breakdown of CH3OH* into CH3* and OH* on an Mo(110) surface carrying a preadsorbed Cl layer of 5.3 atoms per nm² (lateral cell area: 1.12 nm²) was studied in harmonic transition-state theory on RPBE//rev-vdW-DF2 (remark: a structure isn't fully relaxed; a lower path, on which other bonds change too, may exist), where its log10 kf(200 °C) in s⁻¹ equals 0.0, its log10 kf(300 °C) in s⁻¹ equals 2.4, its log10 kf(400 °C) in s⁻¹ equals 4.2 and its log10 of the reactive uptake coefficient at 300 °C, excluding site blocking by the layer equals -15.3. the reaction Ru(EtCp)2* → Ru(cyclo[C(CH2CH3)CCHCHCH])(EtCp)* + H* on Ru(10-15) precovered with 5.9 O per nm² (lateral cell area: 1.69 nm²) was studied in harmonic transition-state theory on optB88-vdW//rev-vdW-DF2 (remark: the same calculation in rev-vdW-DF2 missed its lab check on clean surfaces' barriers; the layer rearranges into a higher form than its reference, and a lower one may exist; an adsorbate's ring lies on the surface, and has nearly left its metal; an adsorbed state may be short-lived; the search may have missed a lower arrangement of the layer; may be too fast, as any rise to the separated fragments isn't counted), where its log10 kf(200 °C) in s⁻¹ equals 6.1, its log10 kf(300 °C) in s⁻¹ equals 7.4 and its log10 kf(400 °C) in s⁻¹ equals 8.4. Within harmonic transition-state theory on RPBE//rev-vdW-DF2, the reaction Si3H8* → SiH3SiH2* + SiH3* on Ni-terminated δ-Ni2Si(100) (axes b < a < c) precovered with 13.4 Si per nm² (1.05 nm² cell) (remark: the surface itself rearranges; the reactant is unbound in this method, so this means little) is found to have a log10 kf(200 °C) in s⁻¹ of 3.4, a log10 kf(300 °C) in s⁻¹ of 4.9 and a log10 kf(400 °C) in s⁻¹ of 5.9. Within harmonic transition-state theory on optB88-vdW//rev-vdW-DF2, the reaction AlH(EtCp)* → Al(EtCp)* + H* on Al-terminated NiAl(100) (remark: the same calculation in rev-vdW-DF2 missed its lab check on barriers; an adsorbate's ring lies on the surface, and has nearly left its metal) is found to have a log10 kf(200 °C) in s⁻¹ of 6.8, a log10 kf(300 °C) in s⁻¹ of 8.0, a log10 kf(400 °C) in s⁻¹ of 8.8 and a log10(k_rev/s⁻¹) at 300 °C, per site at unit coverages of 7.6. the reaction Rh(Me-amd)(CO)2* → Rh(Me-amd)(CO)* + CO* on Rh(111) precovered with 7.6 CO per nm² (1.57 nm² cell, Me-amd: N,N'-dimethylacetamidinate) was studied in harmonic transition-state theory on r²SCAN+rVV10//rev-vdW-DF2 (remark: the same calculation in rev-vdW-DF2 missed its lab check on clean surfaces' barriers; the slab's lower magnetic state isn't used; may be too fast, as any rise to the separated fragments isn't counted), where its log10 kf(200 °C) in s⁻¹ equals 11.3, its log10 kf(300 °C) in s⁻¹ equals 11.8 and its log10 kf(400 °C) in s⁻¹ equals 12.1. Within harmonic transition-state theory on optB88-vdW//rev-vdW-DF2, SiH2Cl2(ads) → SiH2Cl(ads) + Cl(ads) on Si-terminated NbSi2(10-12), CH3O-precovered at 7.8 nm⁻² (lateral cell area: 1.53 nm²) (remark: the same calculation in rev-vdW-DF2 missed its lab check on clean surfaces' barriers; the surface itself rearranges; an adsorbed state may be short-lived; it may split as it lands; the layer rearranges into a higher form than its reference, and a lower one may exist; only an estimate, as no saddle converged; further bonds break past the saddle) is found to have a log10 kf(200 °C) in s⁻¹ of -7.1, a log10 kf(300 °C) in s⁻¹ of -4.1 and a log10 kf(400 °C) in s⁻¹ of -1.9. the reaction H2* → 2 H* on Si-terminated tetragonal WSi2(112) precovered with 9.6 H per nm² (1.24 nm² cell) was studied in harmonic transition-state theory on rev-vdW-DF2 (remark: this method missed its lab check on clean surfaces' barriers), where its log10 kf(200 °C) in s⁻¹ equals -4.7, its log10 kf(300 °C) in s⁻¹ equals -2.3, its log10 kf(400 °C) in s⁻¹ equals -0.6 and its log10 of the reactive uptake coefficient at 300 °C, excluding site blocking by the layer equals -13.3. Within harmonic transition-state theory on optB88-vdW//rev-vdW-DF2, H2O* → OH* + H* on Ir(111) precovered with 2.9 CH2CHCH2/nm² (lateral cell area: 1.03 nm²) (remark: the same calculation in rev-vdW-DF2 missed its lab check on clean surfaces' barriers) is found to have a log10 kf(200 °C) in s⁻¹ of 5.1, a log10 kf(300 °C) in s⁻¹ of 6.0, a log10 kf(400 °C) in s⁻¹ of 6.7 and a log10(k_rev/s⁻¹) at 300 °C, per site at unit coverages of 7.6. the reaction Sc(MeCp)* → Sc* + (MeCp)* on Sc/Si-terminated ScSi(010) (axes c < a < b) was studied in harmonic transition-state theory on optB88-vdW//rev-vdW-DF2 (remark: the same calculation in rev-vdW-DF2 missed its lab check on barriers; the saddle has no imaginary mode on a rigid slab; DFT didn't follow the whole path), where its log10 kf(200 °C) in s⁻¹ equals 1.1, its log10 kf(300 °C) in s⁻¹ equals 3.0, its log10 kf(400 °C) in s⁻¹ equals 4.3 and its log10(k_rev/s⁻¹) at 300 °C, per site at unit coverages equals 9.1. Within harmonic transition-state theory on rev-vdW-DF2, the reaction NiCp(NO)* → Ni(NO)* + (Cp)* on Ni/Si-terminated NiSi(111) precovered with 7.8 Ni per nm² (lateral cell area: 1.16 nm²) (remark: this method missed its lab check on clean surfaces' barriers; may be too fast, as any rise to the separated fragments isn't counted) is found to have a log10 kf(200 °C) in s⁻¹ of 7.6, a log10 kf(300 °C) in s⁻¹ of 8.5, a log10 kf(400 °C) in s⁻¹ of 9.2 and a log10 of the fraction of gas-phase collisions with the surface that lead to reaction at 300 °C of 0.0. Within harmonic transition-state theory on optB88-vdW//rev-vdW-DF2, the reaction H2* → 2 H* on Al/Cu-terminated θ-CuAl2(101) (remark: the same calculation in rev-vdW-DF2 missed its lab check on barriers; only an estimate, as no saddle converged) is found to have a log10 kf(200 °C) in s⁻¹ of 2.4, a log10 kf(300 °C) in s⁻¹ of 3.6, a log10 kf(400 °C) in s⁻¹ of 4.5, a log10(k_rev/s⁻¹) at 300 °C, per site at unit coverages of 3.3 and a log10 of the fraction of gas-phase collisions with the surface that lead to reaction at 300 °C of -7.7. Within harmonic transition-state theory on rev-vdW-DF2, the reaction Ni(Me-amd)2* + O* → Ni(CH3NC(CH3)NCH2)(Me-amd)* + OH* on Ni(111) (Me-amd: N,N'-dimethylacetamidinate) (remark: this method missed its lab check on barriers; the barrier may be too low, as DFT didn't follow the whole path) is found to have a log10 of the site-normalized forward rate constant in s⁻¹ at unit coverages, 200 °C of 2.8, a log10 of the site-normalized forward rate constant in s⁻¹ at unit coverages, 300 °C of 4.7, a log10 of the site-normalized forward rate constant in s⁻¹ at unit coverages, 400 °C of 6.0 and a log10(k_rev/s⁻¹) at 300 °C, per site at unit coverages of 4.1. Within harmonic transition-state theory on optB88-vdW//rev-vdW-DF2, CH2C(O)CHC(CH)O(a) → CH2C(O)CHCO(a) + CH(a) on the platinum (111) surface (remark: the same calculation in rev-vdW-DF2 missed its lab check on barriers) is found to have a log10 kf(200 °C) in s⁻¹ of 4.1, a log10 kf(300 °C) in s⁻¹ of 5.6, a log10 kf(400 °C) in s⁻¹ of 6.8 and a log10(k_rev/s⁻¹) at 300 °C, per site at unit coverages of -0.8. the reaction Hf(NH2)Cp2Cl2* → HfCp2(NH)Cl2* + H* on Hf/N-terminated HfN(100) was studied in harmonic transition-state theory on RPBE//rev-vdW-DF2 (remark: an adsorbate's ring lies on the surface, and has nearly left its metal), where its log10 kf(200 °C) in s⁻¹ equals 2.6, its log10 kf(300 °C) in s⁻¹ equals 4.3 and its log10 kf(400 °C) in s⁻¹ equals 5.5. Within harmonic transition-state theory on r²SCAN+rVV10//rev-vdW-DF2, HCHO* → HCO* + H* on the N-terminated ε-TaN(10-11) surface (remark: the same calculation in rev-vdW-DF2 missed its lab check on barriers) is found to have a log10 kf(200 °C) in s⁻¹ of 6.8, a log10 kf(300 °C) in s⁻¹ of 7.8, a log10 kf(400 °C) in s⁻¹ of 8.6, a log10(k_rev/s⁻¹) at 300 °C, per site at unit coverages of 0.4 and a log10 of the fraction of gas-phase collisions with the surface that lead to reaction at 300 °C of 0.0. the β-Mo2N(001) surface reaction Mo(NH2)Br4(ad) + H(ad) → Mo(NH2)Br3(ad) + HBr(ad) (Mo/N termination) was studied in harmonic transition-state theory on optB88-vdW//rev-vdW-DF2 (remark: the same calculation in rev-vdW-DF2 missed its lab check on barriers; the path's real top is probably higher; only an estimate, as no saddle converged), where its log10 of the site-normalized forward rate constant in s⁻¹ at unit coverages, 200 °C equals -10.4, its log10 of the site-normalized forward rate constant in s⁻¹ at unit coverages, 300 °C equals -6.1, its log10 of the site-normalized forward rate constant in s⁻¹ at unit coverages, 400 °C equals -3.0 and its log10(k_rev/s⁻¹) at 300 °C, per site at unit coverages equals 4.4.